Calculated properties

Vashishta (force field) run on 2H-silicon carbide (space group P6₃mc, #186), initially wurtzite finished: relative energy E_rel (reference: P63mc structure) = 9.30 meV/atom